orthorhombic MgSc4In3 in Pmma by PBEsol → density of states within about 0.4 eV of the Fermi energy 0.832 states/eV per atom
tetragonal Ta5WRu4 in P4/mmm by MACE-MPA-0 (machine-learned potential) → V/N 16.2 Å³ per atom
Mg2SiO4 in Cmc21, Ru substituting for Si, 1 in 6 by PBEsol (remark: doubtful: two programs disagree under PBEsol) → largest atomic spin magnetic moment 1.120 Bohr magnetons
monoclinic Se8TeO3 in C2 by rev-vdW-DF2 → volumetric mass density 4.843 g/cc, average nearest-neighbor distance 2.046 Å, length of lattice vector a 9.092 Å, b lattice parameter 8.956 Å, lattice parameter c 6.807 Å, angle between the a and c axes of the conventional cell 92.89 °
LaNiGa3 in I4mm, Zn substituting for Ga (6-fold site), 1 in 15 by r2SCAN → density of states within about 0.4 eV of the Fermi energy 0.493 states/eV per atom
tetragonal Mg2TiRh4In in P4/mmm, neutral Ti-site vacancy (V(Ti)), 32-atom cell, from the pure elements by PBEsol → formation enthalpy 4.80 eV
monoclinic Al4Se3S2 in C2/m by PBEsol+D3(BJ) → density of states within about 0.4 eV of the Fermi energy 0.219 states/eV per atom
tetragonal Ba2IrO4 in I4/mmm by mBEEF → density of states within about 0.4 eV of the Fermi energy 0.476 states/eV per atom
triclinic Ge5Si in P-1, Ga dopant on a Ge site (Ga(Ge)) (site 5 of 5), 1 in 20 by HSE06 → calculated maximum bandgap in the neighbourhood of the Fermi energy 0.583 eV, calculated energy separation between the highest filled and lowest empty states 0.000 eV
orthorhombic MgZrN2 in Pnma, Li dopant on a Mg site (Li(Mg)), 1 in 8 by HSE06 → calculated maximum bandgap in the neighbourhood of the Fermi energy 2.502 eV, calculated energy separation between the highest filled and lowest empty states 0.000 eV
B3 BeSe, Ge dopant on a Se site (Ge(Se)), 1 in 27 by PBEsol+SOC → calculated maximum bandgap in the neighbourhood of the Fermi energy 1.158 eV, calculated energy separation between the highest filled and lowest empty states 0.000 eV [lab value: undoped BeSe (F-43m): band gap = 4.0 eV]
triclinic MgZn2CdSSeTe2 in P1 by HSE06 → formation energy -0.83 eV per atom